Calculated properties

Task: estimate the PW91 result for the (11-20) surface of delafossite CuInO2 (space group R-3m) (10.1 Å film) (remark: doubtful: it includes the strain energy of another functional's geometry).
Answer: E_surf 0.83 J m⁻²

Task: estimate the GGA-PBE result for the (100) surface of Mo2AsP (space group Pmn21) (8.3 Å film).
Answer: E_surf 1.74 J m⁻²

Task: estimate the DFT-LDA result for the (001) surface of α-PbO2-type SnO2 (space group Pbcn) (10.6 Å film).
Answer: E_surf 1.85 J m⁻²

Q: What does GGA-PBE give for the ZrMoTe8 (100) surface (space group P422, no. 89) (thickness t = 19.7 Å)?
A: The E_surf is 0.19 J m⁻².

Task: estimate the DFT-LDA result for the LaNiSi (110) surface (space group I41md, no. 109) (thickness t = 4.4 Å).
Answer: E_surf 1.36 J m⁻²

Task: estimate the GGA-PBE result for the TaNbGa6 (010) surface (space group C2/m, no. 12) (thickness t = 9.6 Å).
Answer: E_surf 1.43 J m⁻²

Q: What does AM05 give for the bcc Fe (001) surface (space group Im-3m, no. 229) (thickness t = 8.4 Å) (remark: doubtful: it includes the strain energy of another functional's geometry)?
A: The E_surf is 3.24 J m⁻².
Experimentally, Fe (δ, Im-3m) has a mean surface energy of 1.91 J/m² (at melting point, in argon, zero creep).

Task: estimate the GGA-PBE result for the hexagonal La2O3 (0001) surface (space group P-3m1, no. 164) (thickness t = 12.1 Å).
Answer: E_surf 0.67 J m⁻²

Q: What does DFT-LDA give for the corundum-type Ga2O3 (0001) surface (thickness t = 6.7 Å) (remark: doubtful: it includes the strain energy of another functional's geometry)?
A: The E_surf is 1.48 J m⁻².

Task: estimate the GGA-PBE result for the (001) surface of rock-salt ZrC (space group Fm-3m) (11.8 Å film).
Answer: E_surf 1.59 J m⁻²
In the lab, ZrC (Fm-3m) shows a mean surface energy of 0.9 J/m².

Q: What does MACE-MPA-0 (machine-learned potential) give for the Sr2HfRuO6 (100) surface (space group I4/m, no. 87) (thickness t = 11.2 Å)?
A: The E_surf is 1.16 J m⁻².

Q: What does MACE-MPA-0 (machine-learned potential) give for the (010) surface of GaAlSb2 (space group Cm) (11.2 Å film)?
A: The E_surf is 0.25 J m⁻².

Task: estimate the AM05 result for the Cu3Au-type HfRh3 (111) surface (thickness t = 6.8 Å) (remark: doubtful: it includes the strain energy of another functional's geometry).
Answer: E_surf 2.54 J m⁻²

Q: What does GGA-PBEsol give for the ScInN2 (110) surface (space group P4/mmm, no. 123) (thickness t = 11.4 Å)?
A: The E_surf is 1.04 J m⁻².

Q: What does GGA-PBE give for the costibite CoSbS (010) surface (thickness t = 9.7 Å)?
A: The E_surf is 1.22 J m⁻².

Q: What does GGA-PBEsol give for the HfZrO4 (010) surface (space group Cmmm, no. 65) (thickness t = 10.4 Å)?
A: The E_surf is 1.26 J m⁻².

Task: estimate the revPBE result for the (001) surface of NiB (space group Cmcm) (10.4 Å film) (remark: doubtful: it includes the strain energy of another functional's geometry).
Answer: E_surf 2.25 J m⁻²

Task: estimate the MACE-MPA-0 (machine-learned potential) result for the (100) surface of SnSb (space group I-4m2) (11.9 Å film).
Answer: E_surf 0.28 J m⁻²

Q: What does MACE-MPA-0 (machine-learned potential) give for the (10-10) surface of W2Mo (space group P-3m1) (7.7 Å film)?
A: The E_surf is 3.64 J m⁻².

Task: estimate the RPBE+D3 result for the InAl2As3 (010) surface (space group Imm2, no. 44) (thickness t = 18.7 Å) (remark: doubtful: it includes the strain energy of another functional's geometry).
Answer: E_surf 0.91 J m⁻²

Q: What does GGA-PBE give for the NaTl-type LiCd (111) surface (thickness t = 7.8 Å)?
A: The E_surf is 0.64 J m⁻².

Q: What does PET-OMat-S (machine-learned potential) give for the (11-20) surface of NbVN2 (space group P3m1) (9.2 Å film)?
A: The E_surf is 1.20 J m⁻².

Task: estimate the AM05 result for the theta-TaN (11-20) surface (space group P-6m2, no. 187) (thickness t = 8.9 Å) (remark: doubtful: it includes the strain energy of another functional's geometry).
Answer: E_surf 3.35 J m⁻²

Q: What does PW91 give for the HfTiO4 (100) surface (space group I-4m2, no. 119) (thickness t = 5.8 Å) (remark: doubtful: it includes the strain energy of another functional's geometry)?
A: The E_surf is 0.76 J m⁻².